r2SCAN+rVV10 with HSE06 band edges run on Ca(111)/PbF2(111) interface (remark: the interface didn't stay intact) finished: electron barrier = 2.42 eV
r2SCAN+rVV10 with HSE06 band edges run on 2D heterostructure PtS2/HfSSe finished: electron barrier from the lower sheet into the upper = 0.519 eV
r2SCAN+rVV10 with HSE06 band edges run on cubic BP(110)/orthorhombic Sb2S3(100) interface finished: valence offset (film less substrate) = -0.20 eV, conduction offset (film less substrate) = -0.03 eV
r2SCAN+rVV10 run on I-42d ZnSnP2(110) on Fddd Ag2SO4(011) finished: work of separation = 1.20 J/m², shortest distance across = 2.08 Å, interface dipole = 0.15 eV
DFT (r2SCAN) run on ZnTe(001)–Dy interface finished: interface energy = -2.04 J/m²
DFT (r2SCAN) run on InAlAs2(110)–GdSi interface finished: interface energy = 0.06 J/m²
HSE06+SOC run on MgS1−xTex (x = 0.6875)–ZnTe heterointerface, strained to ZnTe (001) finished: electron barrier from the first layer into the second = 0.016 eV, hole barrier from the first layer into the second = -0.715 eV, computed first layer's gap = 2.688 eV, computed second layer's gap = 1.989 eV
r2SCAN+rVV10 with HSE06 band edges run on tetragonal InGaSb2(100) [zincblende (110)]/cubic GaAs(110) interface finished: valence offset (film less substrate) = 0.10 eV, conduction offset (film less substrate) = -1.09 eV